{"compound": "reaction Ir(EtCp)(CO)2* → Ir(CO)2* + (EtCp)* on Ir(111) precovered with 7.4 O per nm²", "system": "supercell area of 1.61 nm²", "method": "RPBE//rev-vdW-DF2", "remark": "the reactant is unbound in this method, so this means little", "forward barrier Ea,fwd, referenced to the adsorbed reactant [eV]": 0.53}